DFT results

Pd5Ge7 in No. 107 / SevenNet-l3i5 (machine-learned potential) (remark: without LO-TO splitting) / highest Γ-point phonon frequency: 237 cm-1
Sn2MoHfS8 in No. 12, at 1 GPa / PBEsol (remark: without LO-TO splitting) / highest Γ-point phonon frequency: 339 cm-1